Simulation summary

[GGA-PBEsol] TiGa7 (Fm-3m): minimum optical phonon frequency ω_min at the Γ point (imaginary modes negative) = 20.90 cm^-1
[PET-OMat-S (machine-learned potential)] ordered Ba0.5Ca1.5ZnNAs (Pm): minimum optical phonon frequency ω_min at the Γ point (imaginary modes negative) = 68.44 cm^-1
[MACE-MPA-0 (machine-learned potential)] Pt2Ni3In4 (P3m1): minimum optical phonon frequency ω_min at the Γ point (imaginary modes negative) = 50.18 cm^-1
[PET-MAD-S 1.6 (machine-learned potential)] Sr2PdLi (P4/mmm): minimum optical phonon frequency ω_min at the Γ point (imaginary modes negative) = 58.63 cm^-1
[MACE-MPA-0 (machine-learned potential)] NdBiSbO4Br (I4/mmm): minimum optical phonon frequency ω_min at the Γ point (imaginary modes negative) = 53.37 cm^-1
[PET-OMat-S (machine-learned potential)] Ru5Ir (Amm2): minimum optical phonon frequency ω_min at the Γ point (imaginary modes negative) = 108.8 cm^-1
[GGA-PBEsol] TaZn3 (P-6m2): minimum optical phonon frequency ω_min at the Γ point (imaginary modes negative) = 72.46 cm^-1
[GGA-PBEsol] RbCaLuF6 (P-6): minimum optical phonon frequency ω_min at the Γ point (imaginary modes negative) = 64.63 cm^-1
[LDA] Ta2Co3NiSi4 (P-4m2) (remark: doubtful): minimum optical phonon frequency ω_min at the Γ point (imaginary modes negative) = 85.67 cm^-1
[MEAM (force field)] Mn5Fe3 (Cmmm): minimum optical phonon frequency ω_min at the Γ point (imaginary modes negative) = 82.79 cm^-1
[GGA-PBEsol] ordered Zn0.5Cd0.5Se2 (P2_1/c): minimum optical phonon frequency ω_min at the Γ point (imaginary modes negative) = 37.01 cm^-1
[r²SCAN] WRu8 (I4/mmm): minimum optical phonon frequency ω_min at the Γ point (imaginary modes negative) = 117.9 cm^-1
[HSE] Sc3Ir2Hg3 (P-62m): minimum optical phonon frequency ω_min at the Γ point (imaginary modes negative) = 55.61 cm^-1
[PET-OMat-S (machine-learned potential)] SrAgGa3 (I4mm): minimum optical phonon frequency ω_min at the Γ point (imaginary modes negative) = 58.33 cm^-1
[PET-OMat-S (machine-learned potential)] Al7P6Sb (R3m): minimum optical phonon frequency ω_min at the Γ point (imaginary modes negative) = 42.69 cm^-1
[GGA-PBEsol] Na3SbS4 (I-43m): minimum optical phonon frequency ω_min at the Γ point (imaginary modes negative) = 66.55 cm^-1, average high-frequency dielectric constant = 5.056, zero-frequency electronic refractive index (directional average) = 2.249, refractive index difference n_e − n_o = 0.000
[PET-OMat-S (machine-learned potential)] AgPtCuAl5 (P4mm): minimum optical phonon frequency ω_min at the Γ point (imaginary modes negative) = 26.24 cm^-1
[GGA-PBEsol] PbGe7 (P-4m2): minimum optical phonon frequency ω_min at the Γ point (imaginary modes negative) = 35.04 cm^-1
[rVV10] HfZrPtS6 (Cm): minimum optical phonon frequency ω_min at the Γ point (imaginary modes negative) = 50.32 cm^-1
[MACE-MPA-0 (machine-learned potential)] BaCu2Se4 (I41/a): minimum optical phonon frequency ω_min at the Γ point (imaginary modes negative) = 38.64 cm^-1
[PET-OMat-S (machine-learned potential)] AgInSn (F-43m): minimum optical phonon frequency ω_min at the Γ point (imaginary modes negative) = 41.92 cm^-1
[GGA-PBEsol] ordered In0.25Ga0.25Al0.5Sb (P222): minimum optical phonon frequency ω_min at the Γ point (imaginary modes negative) = 12.42 cm^-1
[GGA-PBEsol] VMo2C2 (R-3m): minimum optical phonon frequency ω_min at the Γ point (imaginary modes negative) = 117.4 cm^-1
[GGA-PBEsol] RbVS2 (R-3m): minimum optical phonon frequency ω_min at the Γ point (imaginary modes negative) = 89.58 cm^-1